Calculated properties

With hybrid DFT (HSE06), we obtain for a $\mathrm{P_{Se}}$ center in Pb$_{4}$SSe$_{2}$Te (Cmmm) (1 out of 8) a calculated largest eigenvalue gap in the neighborhood of the Fermi level of 0.609 eV and a calculated HOMO-LUMO gap of 0.000 eV.
With DFT-LDA, we obtain for spinel Ni$_{2}$MnO$_{4}$ (remark: doubtful) a calculated E$_{g}$ of 0.00 eV.